DFT results

- Ca2MgPAs (Cmc21): vdW-DF mh* (harmonic average over directions) 0.709 m_e
- YMoN3 (Ama2), (1 0 0) surface, 11.2 Å slab: mBEEF electron affinity 3.00 eV